DFT results

[r2SCAN] Si5GeN8 (space group I-4) (remark: doubtful: it includes the strain energy of another functional's geometry): ΔE_mix vs. I-43d Si3N4 and I-43d Ge3N4 = 4.437 meV/atom